{"formula": "stannite copper cadmium germanium selenide", "sg": "I-42m", "case": "(110) biaxial strain, ε = -0.75%", "xc": "PET-OMAD-S (machine-learned potential)", "atomic volume [Å³ per atom]": 22}